{"formula": "bare (100) face of TiN", "case": "W atom (bonded to 6 F, and to N of the surface) of intact adsorbed WF6, adsorbed at an areal density of 0.86/nm²", "xc": "r²SCAN+rVV10", "smallest bonded W–F distance [Å]": 1.89, "longest W–F bond length [Å]": 2.07, "W–N bond length to the surface [Å]": 2.06, "vertical distance above the highest heavy atom of the adsorbate-free surface [Å]": 2.1}